Computed values

formula & case & measured & method & calculated energy band gap [eV] \\
\hline
hexagonal close-packed Sr(10$\bar{1}$0) & 3.6 Å thick layer & bulk Sr (phase not stated): band gap = 0 eV (metallic, no gap) & DFT (PBE) & 0.00 \\